Computed values

* free-standing (101)-oriented anatase TiO2 film (I41/amd, 6 cation layers thick), 2×1 lateral cell (39 Å²), no adsorbates, 1 substitutional Ge at Ti sites, dopants in the film centre: one-shot HSE06 on r²SCAN+rVV10 orbitals and geometries (remark: not checked against measurements; one-shot gaps come out too wide in this compound; the k-mesh can miss a band edge) mean electron affinity of the two faces 4.17 eV, theoretical E_gap (counting any surface states) 4.2 eV
* an extra Na atom in amorphous W64B20N16, relaxed from the largest voids, mean over sites: PBEsol on r²SCAN geometries (remark: not checked against measurements; a learned potential made the glass) formation energy in the Na-rich limit (bulk Na reference) 2.67 eV
* elementary step NH3* → NH2* + H* on CH2CHCH2-covered Ir(111) with 1.9 preadsorbed CH2CHCH2 per nm², 1.03 nm² of surface per periodic cell: optB88-vdW//rev-vdW-DF2 (remark: the same calculation in rev-vdW-DF2 missed its lab check on clean surfaces' barriers) forward barrier Ea,fwd, referenced to the adsorbed reactant 1.20 eV, Ea,rev (from separately adsorbed products) 0.94 eV, difference in gas-referenced transition-state energy between the covered and clean surfaces (covered − clean) 0.18 eV
* Si0.5Ge0.5(100)-(2×1) with one H on each dimer atom, then H replaced by F at 4.9 per nm², recoil ejection of F from the surface, 1.22 nm² slab at 0 K, outermost F launched along the outward normal, 1 bond to substrate Si: HSE06 on r²SCAN geometries (remark: not checked against measurements) rigid dissociation energy for loss of neutral F (no atoms relaxed) 6.58 eV
* amorphous Ga-Zn oxide (Ga:Zn = 2:1), O atom (bonded to 1 Ga and 2 Zn; 2.93 Å from the defect) at an O vacancy (charge 0; the missing O was bonded to 3 Ga; nearest metals Ga at 1.4 Å, Ga at 1.6 Å, Ga at 2.0 Å, Zn at 3.4 Å and Ga at 3.5 Å): LAK on r²SCAN geometries (remark: such values missed their lab check; a learned potential made the glass) oxygen-17 quadrupolar coupling C_Q 4.44 MHz
* H3PO4-mediated hydrolytic scission of the Si–O bond in aqueous Si(OH)3-OSn(OH)3 (a molecular model of tin silicate), associative attack at 1 molar etchant, with 3 more water molecules included explicitly: ωB97M-V/C-PCM//B3LYP-D4 (remark: this method missed its lab check; includes the metal's uptake of water; the metal may hold too few waters; forms with a further bridge, which can be much lower, were left out) ΔG(separated reactants → reactant complex) at 25 °C -49.6 kJ mol⁻¹, ΔG of the first intermediate (adduct) vs. separated reactants at 25 °C 5.3 kJ mol⁻¹
* monoclinic ZrO2 (space group P21/c), C on O's site next to N on O's site, charge +2, spin 1/2, on the O site with 3 Zr at a mean 2.09 Å and the O site with 3 Zr at a mean 2.09 Å, about C1 symmetry, nucleus: C with 1 N at 1.23 Å and 2 Zr at 2.29 to 2.41 Å, part of the defect and with the most spin: HSE06 principal ¹³C hyperfine coupling constant of smallest magnitude -19.3 MHz, intermediate-magnitude principal value of the ¹³C hyperfine tensor -20.6 MHz, largest-magnitude principal component of the carbon-13 HFC tensor 90.1 MHz, part of the ¹³C hyperfine constant a_iso due to core-electron spin polarization -40.3 MHz
* amorphous Zn2SiO4, reaction Zn-O + H2 → Zn-H + H-O of one molecule with one Zn-O bond, at one 1.87 Å bond picked as typical, with the attacked Zn bonded to 4 O, and the leaving O to 1 Si and 2 Zn at angles of 111° and 127° to the bond: PBE0-D3(BJ) on r²SCAN+rVV10 geometries (remark: a learned potential made the glass) theoretical zone-center band gap of the bare supercell before adding the molecule 4.85 eV, theoretical Γ-point band gap of the supercell in the pre-reaction complex 4.92 eV
* hexagonal HfB2 (space group P6/mmm, #191), bound H–vacancy pair, with the vacancy on the Hf site,, hydrogen absorbed from gaseous H2 at a site bordered by 1 B, counting the cost of creating the vacancy by moving one Hf to its elemental phase: RPBE on rescaled r²SCAN geometries (remark: not checked against measurements) energy of solution ΔE_sol (ZPE not included) 4.94 eV, dissolution energy with r2SCAN zero-point correction 5.04 eV
* gaseous IF, name: iodine monofluoride: binary-encounter-Bethe (BEB) theory on G0W0 levels//ωB97X-D3(BJ) (remark: this method missed its lab check) total electron-impact ionization cross section at the peak 5.93 Å²
* amorphous ternary oxide containing gallium and zinc in a mole ratio of 1 to 2, Zn atom (neighbours O at 1.95, 1.96 and 2.05 Å; H at 1.64 Å; nearest metal Zn at 2.65 Å; 1.64 Å from the defect) at an O vacancy holding two H (charge +2; as one H on metal and a hydroxyl; the missing O was bonded to 1 Ga and 3 Zn; nearest metals Zn at 1.7 Å, Zn at 2.0 Å, Zn at 2.9 Å, Ga at 3.0 Å and Zn at 3.1 Å): LAK on r²SCAN geometries (remark: such values missed their lab check; a learned potential made the glass; includes a lasting rearrangement of the glass) ⁶⁷Zn NMR quadrupolar coupling parameter C_Q 15.6 MHz, quadrupolar asymmetry parameter ηQ 0.79
* LiNbO3 (space group R3c), 180° domain boundary on (11-20), Y DW, biaxial strain ⊥ Ps: -1%: LDA on r²SCAN+rVV10 geometries (remark: not checked against measurements) σDW 130.8 mJ/m², activation energy per unit area for moving the entire domain wall one step 41.4 mJ/m²
* single O vacancy near where noncrystalline Al2O3 meets the (001) face of SnO, 3.8 Å from interface 2 in a-Al2O3, coordinated by 3 Al: r²SCAN+rVV10 (remark: one site in one model; one charge is only metastable; a nearby site is lower; a lower state of another sort isn't counted; not converged with the cell's size; a lower structure may be missing; the same calculation in HSE06 missed its lab check) ε(+2/+1) − E_VBM, SnO -1.33 eV
* monoclinic HfO2 (space group P21/c), C on O's site next to S on O's site, charge -1, spin 1/2, on the O site with 4 Hf at a mean 2.20 Å and the O site with 3 Hf at a mean 2.08 Å, about C1 symmetry, nucleus: O with 4 Hf at 2.12 to 2.31 Å, 2.76 Å from the atom with the most spin: HSE06 (remark: this charge is never the stable one) oxygen-17 hyperfine interaction tensor eigenvalue closest to zero -2.79 MHz, intermediate-magnitude principal value of the ¹⁷O hyperfine tensor -3.13 MHz, oxygen-17 hyperfine interaction tensor eigenvalue farthest from zero -8.79 MHz, core correction A1c to the ¹⁷O Fermi-contact hyperfine coupling 1.43 MHz
* a-Si2N2O surface with 1.7 NH2, 3.4 OH and 3.4 NH per nm², after 5.1 HF per nm² have adsorbed, removal of one surface atom as NH3(g), simulation cell with a 1.18 nm² cross-section parallel to the surface: RPBE//r²SCAN+rVV10 (remark: not checked against measurements; a rebuilt layer, which a real surface needn't reach; an upper bound; one patch of a glass that a learned potential made; the starting surface has a lower form) energy cost of removal at the easiest site found, with any ligands abstracted from the surface 0.20 eV
* unsupported 12-cation-layer (101) slab cleaved from ferroelectric o-Hf0.5Zr0.5O2 (Pca21), c-axis polarization, plane-by-plane Hf/Zr alternation, 1 extra F⁻ on the + surface and as many F in place of O on the − surface per 37 Å² cell: one-shot HSE06 on r²SCAN+rVV10 orbitals and geometries (remark: not checked against measurements; the bare film is only metastable) reaction energy per pair of surface charges added to the bare film, consuming HF and releasing H2O (negative = favorable) -4.278 eV, ionisation potential shift relative to the clean slab (measured from the bulk valence band maximum, averaged over the two faces) 0.50 eV